DFT results

Formula & Space group & Functional & Remark & Result \\
\hline
Nb$_{5}$S$_{4}$ & I4/m & r2SCAN & - & ρ$_{calc}$ 6.33 g cm⁻³; formation energy with respect to competing phases 12 meV/atom; cohesive energy (E$_{coh}$) 5.91 eV per atom; density of states at the Fermi level 0.53 per eV per atom \\
cubic KF(100) grown on cubic Si(110), lattice match 2 & - & r²SCAN+rVV10 with HSE06 band edges & - & valence band discontinuity ΔE$_{v}$ (positive if higher in KF) -5.31 eV; conduction band discontinuity ΔE$_{c}$ (positive if higher in KF) 1.98 eV \\
cubic ZnSe$_{2}$(110)/hexagonal MoTe$_{2}$(0001) & - & r²SCAN+rVV10 & - & work of interfacial separation 0.313 J m-2; closest atomic contact across the interface 3.03 Å; interface dipole (ID) 0.337 eV \\
cubic PrCd(100) on tetragonal Ag$_{2}$BaGeS$_{4}$(110) & - & r²SCAN+rVV10 with HSE06 band edges & this method failed a lab check: a barrier's change between two metals on one substrate; 4f levels left out & electron barrier height 0.552 eV; hole barrier height 1.07 eV \\
cubic NaI(100) grown on cubic Li$_{2}$AgSb(110) & - & r²SCAN+rVV10 with HSE06 band edges & - & valence band discontinuity ΔE$_{v}$ (positive if higher in NaI) -3.78 eV; conduction band discontinuity ΔE$_{c}$ (positive if higher in NaI) 0.0275 eV \\
rhombohedral PtCoO$_{2}$(0001)/tetragonal In(110), lattice match 3 & - & r²SCAN+rVV10 & - & work of interfacial separation 4.25 J m-2; closest atomic contact across the interface 2.58 Å; V$_{CPD}$ 1.26 eV \\
tetragonal PdHg(101)/rhombohedral InF$_{3}$(0001) & - & r²SCAN+rVV10 & - & closest atomic contact across the interface 2.33 Å; interface dipole (ID) -1.78 eV \\
tetragonal MgF$_{2}$(101)/orthorhombic Ca$_{2}$SnO$_{4}$(010) & - & r²SCAN+rVV10 & - & work of interfacial separation 0.825 J m-2; closest atomic contact across the interface 2.01 Å; interface dipole (ID) 1.25 eV \\
cubic BaF$_{2}$(111) grown on cubic Rb$_{2}$PbCl$_{6}$(111) & - & r²SCAN+rVV10 with HSE06 band edges & - & valence band discontinuity ΔE$_{v}$ (positive if higher in BaF$_{2}$) -1.44 eV; conduction band discontinuity ΔE$_{c}$ (positive if higher in BaF$_{2}$) 5.12 eV \\
tetragonal FePd(100)/tetragonal ZnGeP$_{2}$(110) & - & r²SCAN+rVV10 & this method failed a lab check: work of separation & work of interfacial separation 2.11 J m-2 \\
bilayer PdTe & - & r²SCAN+rVV10 & this method failed a lab check: work of separation & interlayer separation energy 0.847 J m-2 \\
Fm-3m LiI(100) on I-42d MgSiAs2(001), fit 2 & - & r²SCAN+rVV10 with HSE06 band edges & - & valence band discontinuity ΔE$_{v}$ (positive if higher in LiI) -1.73 eV; conduction band discontinuity ΔE$_{c}$ (positive if higher in LiI) 1.47 eV \\